First-principles data

Task: estimate the scalar-relativistic LDA result for an isolated system of one neutral chromium atom and one neutral zinc atom (ΔE = E_pair − ΣE_atom, lowest electronic state identified) (remark: not checked against measurements).
Answer: interaction energy (0.6 Å apart) 620.9 eV, interaction energy (0.7 Å apart) 355.3 eV, interaction energy (0.8 Å apart) 216.1 eV, interaction energy (0.9 Å apart) 135.2 eV, interaction energy (1 Å apart) 85.63 eV and interaction energy (1.1 Å apart) 54.80 eV

Task: estimate the r²SCAN+SOC + Boltzmann transport with a constant relaxation time result for ZrNi4Zn (F-43m) (crystal structure from r2SCAN) (remark: the same calculation in r2SCAN missed its lab check on Hall coefficients for a constant mean free path).
Answer: ordinary weak-field Hall coefficient at 295 K (negative if electron-like) 3.67 ×10⁻¹⁰ m³/C

Task: estimate the r²SCAN result for Ag diffusion via vacancies in TiAl3 (I4/mmm) (on the Al sublattice, in a pair with one Al vacancy) (remark: not checked against measurements; the host rearranges differently round the pair and the lone vacancy).
Answer: solute-vacancy binding energy (positive if they attract) 0.32 eV

Q: What does r²SCAN+rVV10//rev-vdW-DF2 give for the elementary step CH3NH2* + * → CH3* + NH2* on Si-terminated CoSi2(111) (remark: not checked against measurements)?
A: The reaction energy (each species adsorbed separately) is -0.83 eV.

Q: What does DFT-LDA give for polar orthorhombic (Pca21) ZrO2 ((101) film at -2% biaxial strain, single domain, axis 1 the long one and 3 along the polarization as counted from fluorite) (remark: not checked against measurements)?
A: The elastic constant C11 is 440 GPa, the elastic constant C22 is 378 GPa, the elastic constant C33 is 367 GPa, the elastic constant C23 is 134 GPa, the elastic constant C13 is 145 GPa and the elastic constant C12 is 198 GPa.

Task: estimate the HSE result for the C_N-V_Al associate in AlN (charge -1, spin 1/2, about Cs symmetry, nucleus: N with 4 Al at 1.88 to 1.90 Å, 2.91 Å from the atom with the most spin, mean of 2 alike) (remark: this charge is never the stable one).
Answer: principal ¹⁴N hyperfine value (smallest in size) 1.30 MHz, principal ¹⁴N hyperfine value (middle in size) 1.31 MHz, principal ¹⁴N hyperfine value (largest in size) 7.67 MHz and core-polarization part of the isotropic ¹⁴N hyperfine coupling -1.95 MHz

Q: What does r²SCAN on r²SCAN+rVV10 geometries give for the reaction Si-O + H2O → Si-OH + H-O of one molecule with one Si-O bond in SiOₓ (amorphous, x = 1.5, cell formula Si44O66) (minimum encountered when sampling such bonds) (remark: the same calculation in r2SCAN+rVV10 missed its lab check on reaction energies; the glass is a bond-switching model)?
A: The reaction energy (from the free gas and the empty glass, negative if favourable) is -0.25 eV.

Q: What does r²SCAN+rVV10 give for the reaction MoCl5 → MoCl5* (between the inhibitors) at a full inhibitor layer of trimethoxy(propyl)silane (bound by Si(nPr)(OMe)3 → SiC6H15O3* + ½ H2; 1.8 per nm²) on clean (111) facet of Pt (surface cell area 1.67 nm²) (remark: not checked against measurements; the inhibitors move aside, over an unknown barrier; the top may be a constrained point on the way into the layer)?
A: The transition-state energy (relative to the separated reactants) is -1.30 eV.

Task: estimate the r²SCAN+rVV10 result for a Pbcn SnO2 (100) slab model (α-PbO2 prototype, 4 cation layers, no substrate) (Miller indices referred to a 4.7 × 5.7 × 5.2 Å cell, clean surface) (remark: not checked against measurements).
Answer: surface stress along the cell's 5.23 Å edge (positive if tensile) -2.62 N/m, surface stress perpendicular to the cell's 5.23 Å edge (positive if tensile) -1.14 N/m and magnitude of the shear surface stress along the cell's 5.23 Å edge 0.00 N/m

Q: What does HSE06 on r²SCAN+rVV10 geometries give for Ga-doped rocksalt Al0.67Sc0.33N with 16.7% of the cation sites substituted (fully relaxed, single Al24Sc16Ga8N48 SQS) (remark: the same calculation in r2SCAN+rVV10 missed its lab check)?
A: The energy relative to the wurtzite phase is 195.4 meV per formula unit.

Task: estimate the LAK on r²SCAN geometries result for an O atom (bonded to 2 In and 1 Ga; 3.99 Å from the defect) at an O vacancy (charge 0; the missing O was bonded to 2 In and 2 Ga; nearest metals Ga at 1.5 Å, In at 1.9 Å, In at 2.3 Å, Ga at 2.5 Å and Ga at 3.4 Å) in amorphous In-Ga mixed oxide with a molar In-to-Ga ratio of 1:2 (remark: such values missed their lab check; a learned potential made the glass).
Answer: quadrupole coupling C_Q of ¹⁷O 4.41 MHz

Q: What does r²SCAN give for Rh (Fm-3m) (constant hydrostatic P = 4 GPa, tension ∥ [100], other σij relaxed, σ and ε referenced to the state under P alone) (remark: run without spin, though a magnetic state lies lower at the highest stress; past the first instability in r2SCAN)?
A: The transverse strain (perpendicular to the load and to [010], at 27.5% tensile strain) is -6.0 %, the transverse strain (perpendicular to the load and to [010], at 30% tensile strain) is -6.4 %, the transverse strain (perpendicular to the load and to [010], at 32.5% tensile strain) is -6.7 %, the transverse strain (perpendicular to the load and to [010], at 35% tensile strain) is -7.0 % and the transverse strain (perpendicular to the load and to [010], at 37.5% tensile strain) is -7.2 %.

Task: estimate the scalar-relativistic r²SCAN result for an isolated system of one neutral titanium atom and one neutral ruthenium atom (spin treatment: unrestricted, state: lowest found) (remark: spin-contaminated, so the true ground state's may differ).
Answer: net number of unpaired spins (0.45 Å apart) 0.00 and net number of unpaired spins (0.5 Å apart) 0.00

Q: What does transition-state theory on optB88-vdW//r²SCAN+rVV10 give for the reaction HfCl4 → HfCl3* + Cl* at a full inhibitor layer of benzenethiol (bound by PhSH → C6H5* + S* + ½ H2; 2.0 per nm²), less one molecule per cell, on clean (110) facet of W (1.48 nm² surface unit cell, gas-phase pressure of 10 Pa) (remark: not checked against measurements; the product can fall back, so it assumes a further step that takes 1 s; with estimated vibrations)?
A: The log10 of the net rate per site in s⁻¹, ignoring competing reactions (150 °C) is 2.7, the log10 of the net rate per site in s⁻¹, ignoring competing reactions (250 °C) is 2.3 and the log10 of the net rate per site in s⁻¹, ignoring competing reactions (350 °C) is 2.0.

Task: estimate the LAK on r²SCAN geometries result for Sn-doped InGaZnO4 (R3m, 4% of In sites, 4.9×10²⁰ cm⁻³) (host crystal with unmixed Ga and Zn layers at its undoped r2SCAN lattice constants, regularly spaced neutral dopants, without spin-orbit effects) (remark: not checked against measurements).
Answer: Fermi level above the conduction band edge 0.757 eV

Task: estimate the LC-ωPBE-D3(BJ)/SMD//B3LYP-D4 with no outer waters and a literature proton hydration energy result for the addition of H2O to [SiF3(OH)2]⁻ with loss of H⁺ to form [SiF3(OH)3]²⁻ in aqueous media (remark: the same calculation in ωB97M-V/SMD missed its lab check; the method's mean absolute error on like measurements is 4.1 log units).
Answer: pKa at 25 °C 22.9

Task: estimate the scalar-relativistic r²SCAN result for an isolated system of one neutral rhodium atom and one neutral mercury atom (spin treatment: unrestricted, state: lowest found).
Answer: expectation value of S² (2.6 Å apart) 3.76

Q: What does r²SCAN on HSE06 geometries give for the point defect Al_Hf in baddeleyite-type HfO2 (charge +1, spin 1, about C1 symmetry, nucleus: Hf with 7 O at 2.03 to 2.25 Å, 2.25 Å from the atom with the most spin) (remark: a lower, rearranged state exists; the isotropic part lacks core polarization)?
A: The isotropic ¹⁷⁷Hf hyperfine coupling a is -14.8 MHz and the axial ¹⁷⁷Hf hyperfine coupling b (A∥ = a + 2b) is -0.54 MHz.

Task: estimate the PBE0-D3(BJ)//ωB97X-D3(BJ) result for the gas-phase ion-pair formation e⁻ + ZnMe(OH) → Zn(OH)⁻ + CH3⁺ + e⁻ (remark: not checked against measurements).
Answer: thermochemical threshold energy at 0 K 11.66 eV

Q: What does r²SCAN-D4//ωB97X-D3(BJ) give for the gas-phase dissociative electron attachment e⁻ + Fe(C4H6)(CO) → Fe(CO)⁻ + 1,3-C4H6 (ligand: butadiene) (remark: not checked against measurements)?
A: The thermochemical threshold energy at 0 K is 1.73 eV.

Task: estimate the r²SCAN+rVV10 result for HfO2:Zr in the polar orthorhombic phase at 25% cation substitution, the dopants filling adjacent (010) cation planes in turn (Hf24Zr8O64 cell at zero stress, coherent polarization reversal along the Pbcm pathway, O ions moving across the cation planes).
Answer: volume per cation site (at the transition state) 32.45 Å³ and calculated band gap (at the transition state) 4.73 eV

Task: estimate the rev-vdW-DF2//r²SCAN+rVV10 result for the reaction O-H* + Hf(NMe2)4 → O-Hf(NMe2)3* + HNMe2 (first ligand exchange) on GaN(0001), with OH on three in four of the top Ga atoms and H2O on the rest (1.05 nm² supercell) (remark: not checked against measurements; other bonds change too; the polar slab has an unscreened field).
Answer: reaction energy (from the separated reactants to the separated products) -2.59 eV and reaction energy (from the separated reactants to the adsorbed products, before desorption) -1.96 eV

Task: estimate the LAK on r²SCAN geometries result for an O atom (bonded to 3 Ga; 3.80 Å from the defect) at an O vacancy holding one H (charge +1; as H on metal; the missing O was bonded to 3 Ga; nearest metals Ga at 1.7 Å, Ga at 2.5 Å, Ga at 2.6 Å, Ga at 3.6 Å and Ga at 3.6 Å) in amorphous Ga2O3 (remark: such values missed their lab check; a learned potential made the glass; includes a lasting rearrangement of the glass).
Answer: quadrupole coupling C_Q of ¹⁷O 3.99 MHz

Q: What does r²SCAN-D4//ωB97X-D3(BJ) give for the polar dissociation of an isolated CClBr molecule to CBr⁺ and Cl⁻ by electron impact (remark: not checked against measurements)?
A: The thermochemical threshold energy at 0 K is 8.79 eV.